First-principles data

Within SCAN+rVV10, MgRhPtAu in Pmmm is found to have a formation energy per atom of -0.5 eV atom⁻¹.